First-principles data

compound, symmetry, system, functional, remark, result
cubic antiperovskite La3AlN, -, (110) surface plane, r2SCAN+rVV10, -, work function 2.3 eV
CoNiSi4, P4/mmm, -, DFT (r2SCAN), -, density 5.03 g/cm³; energy above competing phases -27 meV/atom; cohesive energy 5.10 eV/atom; states at Fermi level 0.17 per eV per atom
Fe2GaO2(BO3), Pbam, -, r2SCAN+U, the magnetic order is undecided, magnetic moment 0.4 μB per atom
In2Te5(I), Cc, interstitial H, "the study of a defect (r2SCAN+rVV10, against HSE06's band edges)", -, "defect's formation energy in mid-gap, under the growth that favours it 1.48 eV"
Nb13W3, Amm2, -, DFT (r2SCAN), -, bulk modulus 194 GPa
C16 Zr2Ni, I4/mcm, "(112) surface plane, no spin", r2SCAN+rVV10, -, work function 3.7 eV
Ag2HgSnSe3S, Cm, -, "HSE06 with spin-orbit coupling where it matters, averaged at 300 K, over all directions", -, mean hole mass in HSE06 0.75 mₑ
AgGeSiAs3, Cm, -, hybrid DFT (HSE06), -, volume 23 Å³ per atom